Simulation summary

LAK ΔSCF on r²SCAN geometries run on amorphous form of InGaZnO4, Ga atom (neighbours O at 1.82, 1.82, 1.86 and 1.87 Å; nearest metal Zn at 3.05 Å; 2.47 Å from the defect) at interstitial H (charge +1; as a hydroxyl; nearest metals Ga at 2.5 Å, Zn at 2.5 Å, Zn at 2.5 Å, Zn at 2.6 Å and Ga at 3.0 Å) (remark: not checked against measurements; a learned potential made the glass; without the cell's charged background, about 0.2 eV higher per unit of positive charge) finished: core-level Ga 2p binding-energy shift (relative to its element's mean in the defect-free film) = 0.35 eV